| crystal | symmetry | functional | net magnetization [μ_B/atom] |
|---|---|---|---|
| Hf₂VW₃ | R-3m | PBE | 0.0 |